LaPdPtSi<sub>2</sub> in No. 129 by DFT-r2SCAN -> principal EFG component V<sub>zz</sub> at the Pt site 2.86 ×10²¹ V/m², electric field gradient asymmetry η at the platinum nucleus 0.00
Au<sub>2</sub>Bi in No. 139 by DFT-r2SCAN -> principal EFG component V<sub>zz</sub> at the Au site 3.63 ×10²¹ V/m², electric field gradient asymmetry η at the gold nucleus 0.00, magnitude of C<sub>Q</sub>(Au) 48.0 MHz, highest Au NQR frequency 24.0 MHz
Y<sub>3</sub>Rh<sub>2</sub>IrSn<sub>3</sub> in No. 189 by DFT-r2SCAN -> principal EFG component V<sub>zz</sub> at the Ir site 6.91 ×10²¹ V/m², electric field gradient asymmetry η at the iridium nucleus 0.00
Sc3Ir2Pd in P4/mmm by DFT-r2SCAN -> principal EFG component V<sub>zz</sub> at the Ir site 8.28 ×10²¹ V/m², electric field gradient asymmetry η at the iridium nucleus 0.00, magnitude of C<sub>Q</sub>(Ir) 163 MHz, highest Ir NQR frequency 81.6 MHz
CoIr in Pnma by DFT-r2SCAN -> principal EFG component V<sub>zz</sub> at the Ir site 2.88 ×10²¹ V/m², electric field gradient asymmetry η at the iridium nucleus 0.14
TaV<sub>2</sub>Pt in No. 40 by DFT-r2SCAN -> principal EFG component V<sub>zz</sub> at the Pt site -3.74 ×10²¹ V/m², electric field gradient asymmetry η at the platinum nucleus 0.24
FeIr2Cu in C2/m by DFT-r2SCAN -> principal EFG component V<sub>zz</sub> at the Ir site 4.67 ×10²¹ V/m², electric field gradient asymmetry η at the iridium nucleus 0.52, magnitude of C<sub>Q</sub>(Ir) 92.1 MHz, highest Ir NQR frequency 48.0 MHz
LaYIr<sub>2</sub>Ga<sub>2</sub> in No. 164 by DFT-r2SCAN -> principal EFG component V<sub>zz</sub> at the Ir site 33.8 ×10²¹ V/m², electric field gradient asymmetry η at the iridium nucleus 0.00, magnitude of C<sub>Q</sub>(Ir) 668 MHz, highest Ir NQR frequency 334 MHz
Sr<sub>3</sub>EuIrO<sub>6</sub> in No. 167 by DFT-r2SCAN -> principal EFG component V<sub>zz</sub> at the Ir site 15.9 ×10²¹ V/m², electric field gradient asymmetry η at the iridium nucleus 0.00
Sc<sub>5</sub>Rh<sub>2</sub>Pt in No. 140 by DFT-r2SCAN -> principal EFG component V<sub>zz</sub> at the Pt site -3.57 ×10²¹ V/m², electric field gradient asymmetry η at the platinum nucleus 0.00
Ti<sub>2</sub>TaAuC in No. 123 by DFT-r2SCAN -> principal EFG component V<sub>zz</sub> at the Au site 5.17 ×10²¹ V/m², electric field gradient asymmetry η at the gold nucleus 0.00, magnitude of C<sub>Q</sub>(Au) 68.3 MHz, highest Au NQR frequency 34.2 MHz
BaRhPtIn<sub>2</sub> in No. 129 by DFT-r2SCAN -> principal EFG component V<sub>zz</sub> at the Ba site -0.20 ×10²¹ V/m², magnitude of C<sub>Q</sub>(Ba) 1.15 MHz, highest Ba NQR frequency 0.577 MHz
IrVI<sub>6</sub> in No. 162 by r2SCAN+U+rVV10 -> principal EFG component V<sub>zz</sub> at the Ir site 5.28 ×10²¹ V/m², electric field gradient asymmetry η at the iridium nucleus 0.01, magnitude of C<sub>Q</sub>(Ir) 104 MHz, highest Ir NQR frequency 52.1 MHz
La<sub>2</sub>IrPdAu in No. 129 by DFT-r2SCAN -> principal EFG component V<sub>zz</sub> at the Ir site 11.0 ×10²¹ V/m², electric field gradient asymmetry η at the iridium nucleus 0.00, magnitude of C<sub>Q</sub>(Ir) 217 MHz, highest Ir NQR frequency 109 MHz
BiPtTe in No. 198 by r2SCAN+rVV10 -> principal EFG component V<sub>zz</sub> at the Pt site -1.51 ×10²¹ V/m², electric field gradient asymmetry η at the platinum nucleus 0.00
FeCo<sub>2</sub>Pt<sub>6</sub> in No. 69 by DFT-r2SCAN -> principal EFG component V<sub>zz</sub> at the Fe site -1.00 ×10²¹ V/m²